Ca2Ge2Bi (P4/mbm)
functional: r2SCAN
atomic volume: 26 Å3/atom

orthorhombic Cs$_2$TlF$_5$ (Cmcm, #63)
functional: r2SCAN
calculated band-gap energy: 3.9 eV

cubic CeMgF$_6$ (Fm$\bar{3}$m, #225)
functional: r2SCAN
ρ$_{calc}$: 3.24 g/cm^3
energy above the convex hull of competing phases: 40 meV atom⁻¹
E$_{coh}$: 5.26 eV per atom

orthorhombic ScZrAl$_2$ (Amm2, #38)
functional: r2SCAN
ρ$_{calc}$: 3.99 g/cm^3
E$_{coh}$: 4.68 eV per atom
total DOS at the Fermi energy: 0.71 per eV per atom